Calculated properties

r2SCAN+rVV10 gives Na2BiScTe4 in P2/m a volume per atom of 30.5 A^3/atom. r2SCAN+U predicts that CoO2 in I41/amd has a D_calc of 4.92 g/cc and a decomposition energy (negative if stable) of 228 meV/atom. DFT-HSE06 predicts that rhombohedral B2HfNa2O6 in R-3, rhombohedral has a calculated direct band gap of 6.94 eV. DFT-r2SCAN gives a triclinic ordered NaHf0.75Ti2.25N4(101) slab in P1, triclinic a surface energy of 1.17 J/m². DFT-r2SCAN gives orthorhombic AlCoFeTh in Pmma, orthorhombic a magnetization M of 0.92 μB per atom. DFT-r2SCAN predicts that a H interstitial (H_i) in tetragonal Pt5SbY10 in P4/nbm, tetragonal has an E_bind (single H interstitial) of 1.19 eV, an excess volume of the cell with one added H atom over the pristine cell of 2.0 Å³ and a change in total magnetization of the cell upon insertion of one H atom of -0.85 μ_B. RPBE gives a beta-lead(II) oxide(100) slab in Pbcm, orthorhombic an energy of hydrogen adsorption with the revised Perdew–Burke–Ernzerhof (RPBE) functional of 1.34 eV. DFT-r2SCAN gives orthorhombic N4Si2Th in Pnma, orthorhombic a volume per atom of 10.6 A^3/atom. r2SCAN+rVV10 predicts that SiB5CP5 in P3m1 has a ΔEf of -0.42 eV atom⁻¹. DFT-r2SCAN gives SrMnSiO5 in P-1 a volume per atom of 11.3 A^3/atom. r2SCAN+rVV10 predicts that chalcopyrite MgSb2Si has a D_calc of 4.11 g/cc, a decomposition energy (negative if stable) of 111 meV/atom and a cohesive energy Ec of 3.15 eV atom⁻¹. DFT-HSE06 gives monoclinic Mg4O16TeW3 in C2, monoclinic a volume per atom of 12.7 A^3/atom. DFT-r2SCAN predicts that monoclinic cobalt diboride in P21/m, monoclinic (spin-paired calculation) has a D_calc of 5.81 g/cc, a cohesive energy Ec of 5.75 eV atom⁻¹ and a density of states at the Fermi level of 0.448 per eV per atom. DFT-r2SCAN gives a tetragonal Bi2HgTa4(001) slab in I4/mmm, tetragonal a workfunction of 4.40 eV. r2SCAN+rVV10 gives Cu2TeSe2 in C2 a volume per atom of 21.1 A^3/atom. DFT-r2SCAN predicts that HfGe2N4 in P-3m1 has a magnetization M of 0.00 μB per atom.